When IrTi2HfSi4 (space group Pm, No. 6) is calculated with MACE-MPA-0 (machine-learned potential), the incompressibility is 134 GPa.
We ran DFT (PBEsol) on LaLuO3 (space group I4/mcm) and found that its ΔEf is -3.57 eV/atom.
We ran mBJ on YGaIn2N4 (space group I-4, No. 82) and found that its electron effective mass is 0.30 m_e.
We ran DFT (PBEsol) on VMnC2 (space group P-6m2, No. 187) and found that its V/N is 8.2 A^3/atom.
When NbYO4 (space group P2_1, No. 4) (biaxially strained by -2% in the (001) plane) is calculated with DFT (r2SCAN), the maximum first-shell bond length around oxygen is 2.416 Å and the strain component in the direction normal to (001) is 1.728 %.
We ran Stillinger-Weber (force field) on Cd6SSe2Te3 (space group Cm, No. 8) (biaxially strained by -0.75% in the (001) plane) and found that its strain energy is 0.900 meV per atom and its mean in-plane stress σ∥ (positive = tensile) is -0.647 GPa.
When a two-dimensional crystal of ordered SnS0.5Se0.5 (uniaxial strain of +1.2% parallel to the shortest primitive vector) is calculated with rev-vdW-DF2 (remark: doubtful), the VBM depth below vacuum is 4.53 eV.
When 1T-TiSe2 (space group P-3m1, No. 164) is calculated with MS2, the DOS within ~0.2 eV of EF is 0.245 states/eV per atom and the average Fermi velocity is 3.980 10⁵ m/s.
We ran DFT (r2SCAN) on Ga2InSc3N6 (space group P3m1, No. 156) (remark: doubtful: two programs disagree under PBEsol) and found that its refractive index difference ne − no is -0.044.
When Ge2Ga2Te5 (space group P-3m1, No. 164) (ε_biax = +2.4% in the (0001) plane, all other strains zero) is calculated with r2SCAN+rVV10 (remark: doubtful: the k-mesh, or the interpolation on it, may be too coarse), the DOS within ~0.2 eV of EF is 0.304 states/eV per atom.
We ran SevenNet-l3i5 (machine-learned potential) on Li2PCl5 (space group I4/m, No. 87) and found that its ΔEf is -1.03 eV/atom.
We ran DFT (LDA) on NiFeB2 (space group Imma, No. 74) (biaxially strained by +3% in the (001) plane) and found that its DOS within ~0.2 eV of EF is 0.538 states/eV per atom, its spin polarisation near the Fermi level is -40.21 % and its largest on-site spin moment is 0.713 Bohr magnetons.